Crystal & Space group & Theory & Remark & Result \\
\hline
SrEuBr2F2 & P4mm & r2SCAN+rVV10 & - & total magnetic moment per atom 1.2 μB/atom \\
Rb$_{2}$SrPuBr$_{8}$ & P2/m & r2SCAN+rVV10 & - & volume 40 Å^3/atom \\
K2SnI2Cl2 & C2/m & r2SCAN+rVV10 & - & n-type DOS effective mass 1.0 m_0; N$_{c}$ at 300 K 2.6e+19 cm^-3; spacing of the two lowest CBs 0.73 eV; hole effective mass m$_{p}$* 1.0 m_0; hole DOS mass m$_{dh}$ 2.0 m_0; valence-band effective DOS at 300 K 7.2e+19 cm^-3 \\
ZnSc$_{4}$N$_{3}$ & P6$_{3}$/mmc & r2SCAN & - & maximum ρλ over the transport axes 85.0 ×10⁻¹⁶ Ω m²; spin polarization P of the electric current 15 % \\
NaCeIrH$_{6}$ & F-43m & r2SCAN & - & ratio of absorption cross-section to particle volume for a small sphere suspended in water at wavelengths of 400 to 700 nm 16 μm²/μm³; ratio of absorption cross-section to particle volume for a small sphere suspended in water at wavelengths of 700 to 1350 nm 14 μm²/μm³ \\
Ba$_{2}$SiAsP & Pmmn & r2SCAN+rVV10 & - & real part ε$_{1}$ of the complex permittivity for 633 nm light 5.1; imaginary part of the relative permittivity at 633 nm 4.8 \\
Cu$_{4}$FeSe$_{4}$ & I-42m & r2SCAN & - & total magnetic moment per atom 0.4 μB/atom \\
C28H37N3O9 & P1 & r2SCAN+rVV10 & - & electron effective mass 8.60 m_0 \\
ScNbAs & P4/nmm & r2SCAN & metallic, and in good metals electrons carry most of the heat & B/G ratio 2.56; longitudinal speed of sound 5.60 km s⁻¹; transverse elastic wave velocity v$_{t}$ 2.84 km s⁻¹; Debye-averaged speed of sound 3.18 km s⁻¹; Debye temperature 359 K; minimum lattice thermal conductivity 0.90 W/mK \\
CsErCdTe3 & Cmcm & HSE06 & 4f levels left out & calculated bandgap energy 2.2 eV \\
HfTi3Pd12 & P4/mmm & r2SCAN & - & PDOS(E$_{F}$) of hafnium 5d orbitals per eV per atom of Hf 0.14; PDOS(E$_{F}$) of titanium 3d orbitals per eV per atom of Ti 1.15; PDOS(E$_{F}$) of palladium 4d orbitals per eV per atom of Pd 0.061 \\
TiIrCuZn & F-43m & r2SCAN & - & spectral position of the reflectivity minimum 400 nm; reflectivity at the dip 47 % \\